tetragonal Al2SiS in I-42d, under uniaxial strain of +1% in the [100] direction by DFT (PBEsol) → energy difference ΔE with respect to the unstrained lattice 0.348 meV atom⁻¹, stress along the uniaxial loading direction (positive for tension) 0.561 GPa
monoclinic Pb3Sn3SeS5 in Cm, biaxially strained by +1.5% in the (100) plane, cell otherwise fixed by MACE-MPA-0 (machine-learned potential) → energy difference ΔE with respect to the unstrained lattice 1.782 meV atom⁻¹, average in-plane stress (tensile positive) 0.652 GPa
orthorhombic Na3InP2 in Ibam, -3% biaxial strain parallel to (001) by DFT (PBEsol) → energy difference ΔE with respect to the unstrained lattice 5.200 meV atom⁻¹, average in-plane stress (tensile positive) -1.121 GPa
InGa2P3 in Cmc21, -1.2% biaxial strain in the (100) plane by PET-MAD-S 1.6 (machine-learned potential) → energy difference ΔE with respect to the unstrained lattice 3.141 meV atom⁻¹, average in-plane stress (tensile positive) -1.937 GPa